Simulation summary

Task: estimate the HSE06+rVV10 on r2SCAN+rVV10 geometries result for Ag (single atom) / free-standing 1L h-BN with one V_B (remark: not checked against measurements; assumes that the spin changes freely; leaving the opening costs more).
Answer: through-sheet diffusion barrier from where the atom lands 1.39 eV